Computed values

* trigonal Zn3BeS3Te [P3m1]: r2SCAN meta-GGA density 4.358 g/cm³, mean distance to the nearest neighbour 2.293 Å, lattice constant a 3.853 Å, lattice constant c 12.71 Å, mean distance from the Be site to its 4 nearest neighbours 2.255 Å
* rhombohedral Ga5N3As2 [R3m]: r2SCAN meta-GGA density 5.804 g/cm³, mean distance to the nearest neighbour 2.067 Å, lattice constant a 3.501 Å, lattice constant c 43.69 Å, mean distance from the As site to its 4 nearest neighbours 2.337 Å
* cubic CuMo2Ti [F-43m]: r2SCAN meta-GGA density 8.498 g/cm³, mean distance to the nearest neighbour 2.680 Å, lattice constant a 6.189 Å, mean distance from the Cu site to its 8 nearest neighbours 2.680 Å
* cubic Ga3AlPt4 [Im-3m]: r2SCAN meta-GGA density 14.33 g/cm³, mean distance to the nearest neighbour 2.674 Å, lattice constant a 6.175 Å, mean distance from Al to its 8 nearest neighbours 2.674 Å, mean distance from Ga to its 8 nearest neighbours 2.674 Å